[vdW-DF-cx] fluorite magnesium difluoride [Fm-3m], -2% uniaxial strain along [110]: lowest optical phonon at the zone centre (negative if imaginary) = 295.1 cm⁻¹
[DFT (PBEsol)] wurtzite indium mononitride [P6₃mc], +1.5% biaxial strain in the (0001) plane: lowest optical phonon at the zone centre (negative if imaginary) = 86.83 cm⁻¹
[r2SCAN+rVV10] As1 O4 P1 [Pnma], -2.4% biaxial strain in the (001) plane, other dimensions held: lowest optical phonon at the zone centre (negative if imaginary) = 58.45 cm⁻¹
[DFT-LDA] molybdenum(IV) telluride, 2D sheet, +1.6% uniaxial strain in its plane, at right angles to a shortest lattice vector, other dimensions held: lowest optical phonon at the zone centre (negative if imaginary) = 119.2 cm⁻¹
[MACE-MPA-0 (machine-learned potential)] Cr2 Hf1 N3 [I4/mmm]: lowest optical phonon at the zone centre (negative if imaginary) = 83.14 cm⁻¹
[DFT (PBEsol)] Br4 Cl2 Cs2 Sn1 [I4/mmm], on the lattice of Rb2SnBr4Cl2: lowest optical phonon at the zone centre (negative if imaginary) = 28.71 cm⁻¹, mean electronic relative permittivity = 3.594, long-wavelength refractive index (mean over directions) = 1.896
[PET-MAD-S 1.6 (machine-learned potential)] TaWMoN3 [P3m1]: lowest optical phonon at the zone centre (negative if imaginary) = 77.62 cm⁻¹
[DFT (PBE)] tetragonal rutile tin(IV) oxide: lowest optical phonon at the zone centre (negative if imaginary) = 88.13 cm⁻¹
[PET-MAD-S 1.6 (machine-learned potential)] dirubidium telluride [P6₃/mmc]: lowest optical phonon at the zone centre (negative if imaginary) = 36.90 cm⁻¹
[DFT (PBE)] ZrTiO4 [I-4m2]: lowest optical phonon at the zone centre (negative if imaginary) = -168.5 cm⁻¹, mean electronic relative permittivity = 5.591, long-wavelength refractive index (mean over directions) = 2.365, birefringence (extraordinary less ordinary index) = -0.154 [experiment: ZrTiO4 (Pbcn): refractive index 2.2 (film, at 500 nm)]
[DFT (PBEsol)] chalcopyrite lithium indium ditelluride [I-42d], +1.5% biaxial strain in the (001) plane: lowest optical phonon at the zone centre (negative if imaginary) = 40.62 cm⁻¹
[r2SCAN meta-GGA] Au2 Tl1 Y1 [Fm-3m], at 1 GPa: lowest optical phonon at the zone centre (negative if imaginary) = 69.36 cm⁻¹
[MACE-MPA-0 (machine-learned potential)] tungsten tetraboride [Immm]: lowest optical phonon at the zone centre (negative if imaginary) = 233.1 cm⁻¹
[DFT (PBEsol)] S2 Sb2 Sn1 Te2, 2D sheet, +1% biaxial strain in its plane: lowest optical phonon at the zone centre (negative if imaginary) = 32.65 cm⁻¹
[MACE-MPA-0 (machine-learned potential)] C1 O1 Ru2 [P-6m2]: lowest optical phonon at the zone centre (negative if imaginary) = -28.32 cm⁻¹
[DFT (PBEsol)] ordered Ga₀.₇₅Al₀.₂₅As [I-42m], +1.5% biaxial strain in the (100) plane: lowest optical phonon at the zone centre (negative if imaginary) = 76.04 cm⁻¹